Computed values

gaseous RuOI⁻, quintet, anion of: iodooxoruthenium
functional: ωB97M-V//ωB97X-D3(BJ)
electronic energy of the triplet relative to the quintet: 0.28 eV

a 4-layer stack of GaSe in AbbA BccB CaaC AbbA stacking, sites lettered from the bottom, anions in capitals
functional: rev-vdW-DF2
remark: not checked against measurements
mean electrostatic potential at layer 2's atoms minus layer 1's (from the bottom): -12.1 mV
mean electrostatic potential at layer 3's atoms minus layer 2's (from the bottom): -23.7 mV
mean electrostatic potential at layer 4's atoms minus layer 3's (from the bottom): -36.6 mV